compound	space group	case	method	remark	result
LuOBr	R-3m	sheet, 2 layers	rVV10	-	ionization potential (IP) 7.15 eV
SrPbPt2F12	R-3m	-	r2SCAN	doubtful	electron band mass 1.41 m₀
WCrO4	Cmmm	(010) surface, 13.4 Å film	HSE06	not the ground state	density of states N(E) averaged over approximately EF ± 0.2 eV 0.130 states/eV per atom; highest spin moment of any atom 2.670 μB
PtGaAl4	I41/amd	(110) surface, 6.3 Å film	LDA	-	density of states N(E) averaged over approximately EF ± 0.2 eV 0.433 states/eV per atom